First-principles data

crystal  case  method  remark  core-level Ga 2p3/2 binding energy (from the vacuum level of the adsorbate-free surface, calibrated to one measured line) [eV]
clean amorphous InGaZnO4  surface Ga atom (bonded to 3 O, and to F of the adsorbate; 1.7 Å below the adsorbate-free surface's top heavy atom; one of 2 alike) beside reacted NF3 (split into NO (with O from the slab, on O), F (on In and Zn) and 2 × F (on Ga)), coverage 0.86 per nm²  r²SCAN ΔSCF on r²SCAN+rVV10 geometries  its lab check passed, but had no case like this; one small patch, and a learned potential made the glass; its calibration, in a metal, may not carry over; other products may be lower  1122.89